crystal, space group, method, remark, net spin moment [μB per atom]
ordered Mg₀.₈Cd₀.₂Te, "I4̄, no. 82", r2SCAN+rVV10, -, 0.00
Ba₂Sn, "Pnma, no. 62", r2SCAN+rVV10, -, 0.00
IrMo₃Zn, "Cmmm, no. 65", DFT (r2SCAN), -, 0.00
BaSrZr2Nb2Ge2O2, P4/nmm, DFT (r2SCAN), the magnetic order is undecided, 0.00
Li₃PaSe₄, "P2/c, no. 13", DFT (r2SCAN), -, 0.00
HfKN₄SrTa, "P4/nmm, no. 129", DFT (r2SCAN), -, 0.00
TiMoAl2Si2, F222, DFT (r2SCAN), -, 0.00
Ir₄Ni₃Zn, "P6̄m2, no. 187", DFT (r2SCAN), -, 0.57
LiAg3Ta4O12, R3c, DFT (r2SCAN), -, 0.00
BeCa₇Mn₈O₄₈Te₈, "P3, no. 143", r2SCAN+U, the magnetic order is undecided, 0.00
pyrochlore O₇Ti₂Tm₂, -, hybrid DFT (HSE06), 4f moments left out, 0.00
Co2Se3, Pbcn, r2SCAN+rVV10, -, 0.00
N₂O₂RbScZr₂, "R3m, no. 160", DFT (r2SCAN), -, 0.00
Ge₂Rh₂Sr, "I4/mmm, no. 139", DFT (r2SCAN), -, 0.00
CaFe3Co2, P6/mmm, DFT (r2SCAN), -, 1.92
Y3IrO6, P21/c, hybrid DFT (HSE06), -, 0.00